Calculated properties

Q: What does r²SCAN+rVV10 give for the reaction O-H* + B(OiPr)3 → O-B(OiPr)2* + iPrOH (first ligand exchange) on α-cristobalite SiO2(101) with 4.9 single silanols per nm² (1.63 nm² cell)?
A: The zero-point correction to the activation barrier (from the adsorbed state) is -0.12 eV, the zero-point correction to the transition-state energy (relative to the separated reactants) is -0.13 eV, the zero-point correction to the adsorption energy before reaction is -0.01 eV and the zero-point correction to the reaction energy (from the separated reactants to the separated products) is -0.01 eV.

Q: What does r²SCAN+rVV10 give for the etch step (*N)2(*NH)SiF + HF(g) + H2O(g) → (*N)2SiF2···*NH2 + H2O(g) (HF adding across the Si-N back bond (to *NH), with H2O as the proton's relay) on beta-Si₃N₄ (0001) surface bearing 6.0 NH₂ and 6.0 NH per nm² (surface area of 1.50 nm² per cell)?
A: The zero-point correction to the activation barrier (from the adsorbed state) is -0.11 eV, the zero-point correction to the transition-state energy (relative to the separated reactants) is 0.06 eV, the zero-point correction to the co-adsorption energy of both molecules before reaction is 0.16 eV and the zero-point correction to the reaction energy (from the separated reactants to the separated products) is 0.14 eV.